BaAl3Si (space group I4mm); HSE06; density of states within about 0.4 eV of the Fermi level 0.309 states/eV per atom; highest zone-centre vibration of the computed cell 349.8 cm⁻¹
hafnium gallium silicide Hf₄GaSi (space group I422, No. 97); r2SCAN; density of states within about 0.4 eV of the Fermi level 0.708 states/eV per atom
titanium tantalum niobium nitride TiTa₃Nb₂N₆ (space group R32, No. 155); BLYP; density of states within about 0.4 eV of the Fermi level 0.311 states/eV per atom
CSi3 (space group Cm); r2SCAN; density of states within about 0.4 eV of the Fermi level 0.085 states/eV per atom; highest zone-centre vibration of the computed cell 738.1 cm⁻¹
HfMoCN (space group P6̄, No. 174); r2SCAN; density of states within about 0.4 eV of the Fermi level 0.422 states/eV per atom
FeMn2CoAl2 (space group I4/mmm); r2SCAN+rVV10; density of states within about 0.4 eV of the Fermi level 0.670 states/eV per atom; spin polarisation near the Fermi level -43.42 %; largest spin moment on one atom 3.358 μB; energy of mixing from FeCo3Al2 and FeMn3Al2 in the P4/mmm structure 66.52 meV/atom
Pb₇Ge₄Si (space group P3m1, No. 156), on the lattice of Sn7Ge4Si; r2SCAN; density of states within about 0.4 eV of the Fermi level 0.211 states/eV per atom
Sr-Ca-Pt-Au compound SrCaPtAu (space group C2, No. 5); LDA; density of states within about 0.4 eV of the Fermi level 0.383 states/eV per atom
Pt3Al (space group I4/mcm); optB86b-vdW; density of states within about 0.4 eV of the Fermi level 0.519 states/eV per atom
niobium ruthenium silicide NbRu₃Si₂ (space group P4/mmm, No. 123); r2SCAN; density of states within about 0.4 eV of the Fermi level 0.521 states/eV per atom; highest zone-centre vibration of the computed cell 421.4 cm⁻¹
La-Cu-Au-Ga compound La₆CuAuGa₄ (space group I4/mmm, No. 139); SOGGA; density of states within about 0.4 eV of the Fermi level 0.812 states/eV per atom; energy of mixing from La3AuGa2 and La3CuGa2 in the P4/mmm structure 5.017 meV/atom
gadolinium zirconium oxide Gd₃ZrO (space group P4̄m2, No. 115), -3% uniaxial strain along [001]; PBEsol; density of states within about 0.4 eV of the Fermi level 1.049 states/eV per atom; highest zone-centre vibration of the computed cell 445.4 cm⁻¹; largest spin moment on one atom 6.956 μB; energy relative to the unstrained cell 5.379 meV/atom; uniaxial stress, positive in tension -2.762 GPa
calcium niobium oxide Ca₅NbO₆ (space group C2/m, No. 12), -1.2% uniaxial strain along [100]; WC; density of states within about 0.4 eV of the Fermi level 0.469 states/eV per atom
yttrium aluminum hafnium nitride YAlHfN₂ (space group C2/m, No. 12); BEEF-vdW; density of states within about 0.4 eV of the Fermi level 0.419 states/eV per atom; energy of mixing from Al2HfN2 and Y2HfN2 in the R-3m structure -52.88 meV/atom
Ge₁₃C (space group I4̄m2, No. 119); optB86b-vdW; density of states within about 0.4 eV of the Fermi level 0.095 states/eV per atom
TiSn₃S₆Te₂ (space group P3m1, No. 156); LDA; density of states within about 0.4 eV of the Fermi level 0.286 states/eV per atom